Computed values

When orthorhombic RbMgHBr2 (Pmmm, #47) is calculated with HSE06@PBE, the calculated E_g (direct) is 5.327 eV.